| crystal | symmetry | case | functional | remark | result |
|---|---|---|---|---|---|
| NH2/H-terminated Si(100)-(2×1) (one of each per dimer, all NH2 on the same side of the dimer row) | - | band of the rock of NH2 bonded to Si (4 modes per cell) at the reacting site before the step N-H* + MoO2Cl2 → N-MoO2Cl* + HCl, A_cell = 1.2 nm² | r²SCAN+rVV10 | not checked against measurements; this method's intensities are noisy on Si and Ge, and weak ones by twofold or more | IIR per cell (E ⊥ surface) 1.7 km/mol |
| Ni2AuSn4 | R-3m | r2SCAN structure | LAK + Boltzmann transport with a constant relaxation time | the same calculation in r2SCAN missed its lab check on Hall coefficients for a constant mean free path; the mean Hall coefficient's sign depends on the scattering that is assumed; so anisotropic that a polycrystal's value can lie far from the mean | low-field Hall coefficient R0 for H ∥ a at T = 295 K 1.84 ×10⁻¹⁰ m³/C; normal Hall coefficient at 295 K in a weak magnetic field parallel to c (negative for n-type conduction) 1.73 ×10⁻¹⁰ m³/C; direction-averaged ordinary low-field Hall coefficient RH at 295 K (negative for electrons) 1.80 ×10⁻¹⁰ m³/C |
| gas-phase DI channel e⁻ + WCl6 → 2e⁻ + WCl5⁺ + Cl | - | - | CCSD(T)//ωB97X-D3(BJ) | not checked against measurements; some of this molecule's thresholds have a large triples correction | Eth (thermochemical, 0 K) 10.68 eV |
| single gas-phase pair of neutral Nb and Tc atoms | - | lowest electronic state found, head-on collision, vs. center-of-mass energy | scalar-relativistic CCSD(T) | not checked against measurements; less sure, as one determinant describes the pair poorly | apsis of the collision at 1 eV 1.572 angstrom; apsis of the collision at 3 eV 1.535 angstrom; apsis of the collision at 10 eV 1.447 angstrom; apsis of the collision at 30 eV 1.309 angstrom; apsis of the collision at 100 eV 1.105 angstrom |
| the gas-phase reaction [BMe2(OH)]2 → 2 BMe2(OH) | - | - | r²SCAN-D4//PBE0-D3(BJ) | not checked against measurements; the dimer is a loose pair | dissociation enthalpy (T = 298 K) 20.7 kJ mol⁻¹ |
| gas-phase reaction ReI(CO)5 → Re(CO)5 + I | - | - | ωB97M(2)//PBE0-D3(BJ) | - | enthalpy of bond dissociation at 298 K 278.5 kJ mol⁻¹ |
| missing oxygen atom in amorphous In-Ga-Zn oxide with In, Ga and Zn in the atomic ratio 1:3:6 | - | EF at the CBM, referenced to ½O2 | HSE | a learned potential made the glass; not checked against measurements | formation energy spread (1σ) over sites at charge +2 0.68 eV |
| WSi2 | No. 139 | freestanding [100]-oriented nanowire, 0.8 nm in diameter,, 12-atom W4Si8 repeat unit | r²SCAN | this method missed its lab check on elements' work functions | WF 4.63 eV |
| (Ca, Si)-codoped w-GaN with Ca on 8.33% and Si on 8.33% of cation sites | - | (0001) film, εxx = εyy = -2%, single SQS cell (Ga40Ca4Si4N48) | r²SCAN+rVV10 | - | (Z*11 + Z*22)/2 of N, mean, with axis 3 along c -2.63 e; mean transverse (Born) effective charge Z*T of N for displacement and polarization along c -2.78 e |
| a-InGaZnO4 (low density, 4.75 g/cc) | - | Ga atom (neighbours O at 1.82, 1.83 and 1.84 Å; H at 1.67 Å; nearest metal Ga at 3.18 Å; 1.67 Å from the defect) at an O vacancy holding one H (charge +1; as H on metal; the missing O was bonded to 2 In and 1 Ga; nearest metals Ga at 1.9 Å, In at 2.1 Å, In at 2.5 Å, Ga at 3.3 Å and In at 3.7 Å) | LAK on r²SCAN geometries | such values missed their lab check; a learned potential made the glass | C_Q (e²qQ/h) of ⁷¹Ga 18.9 MHz; η (EFG) 0.35 |
| amorphous In-Ga-Zn oxide (In:Ga:Zn = 4:2:3) | - | In atom (bonded to 5 O and 1 H; to 6 O without the defect; 2.40 Å from the defect) at interstitial H (charge -1; as H on metal; nearest metals Zn at 1.6 Å, In at 1.9 Å, In at 2.4 Å, In at 3.1 Å and In at 3.2 Å) | r²SCAN | such values missed their lab check, which had only other elements; a learned potential made the glass; usually not the lowest form at this charge; includes a lasting rearrangement of the glass | C_Q(¹¹⁵In) -212 MHz; η (EFG) 0.60 |
| an isolated pair of neutral Sr and Mo atoms | - | lowest electronic state found, spin-unrestricted | scalar-relativistic r²SCAN | spin-contaminated, so the true ground state's may differ | twice the total spin projection (2S_z) at 2.4 Å 4; twice the total spin projection (2S_z) at 2.6 Å 4 |
| beta-Si3N4 | - | Er-on-Si substitution (ErSi), atoms exchanged with reservoirs of the pure elements | rev-vdW-DF2 with HSE06 band edges | not converged with the cell's size; the guest's 4f shell is frozen; not checked against measurements | formation energy with the Fermi level at midgap 1.78 eV; energetically most favorable charge state, Fermi level halfway between VBM and CBM -1 e |
| bare (-111) surface of the monoclinic polymorph of HfO2 | - | ordered monolayer of the thiol C11H24S (R-SH → RS* + H*, R = undecyl, H* on a surface anion) | r²SCAN+rVV10 on rev-vdW-DF2 geometries | this kind of calculation missed its lab check; at one density or more, protons moved, so the layer isn't quite the equation's product | packing density with the lower energy per molecule (2.29 vs. 4.58) 2.29 molecules/nm² |
| the reaction RhF6(g) + 2 (CH3)2NNH2(g) → Rh(s) + 2 CH3NCH2(g) + N2(g) + 6 HF(g) | - | - | ωB97M-V with measured sublimation enthalpies | this method missed its lab check | ΔH_298K for the reaction -10.24 eV |
| polar orthorhombic (Pca21) Hf0.5Zr0.5O2 with Ti on 6.25% of the cation sites | - | (001) film, εxx = εyy = +2%, single SQS cell (Hf15Zr15Ti2O64) | r²SCAN+rVV10 | - | volumetric mass density 7.831 g/cm^3; effective polar phonon frequency ω_eff 279 1/cm |